| Formula | Space group | Theory | Convex hull distance ΔE_hull [meV/atom] | Atomisation energy per atom [eV/atom] | Density [g/cc] | ΔE_f with SOC [eV/atom] | lab value |
|---|---|---|---|---|---|---|---|
| NaCdSbS3 | C2/c, no. 15 | r2SCAN | 10 | 3.06 | 4.15 | -0.793 | NaCdSbS3 (monoclinic): density 4.23 g/cm³ (X-ray density) |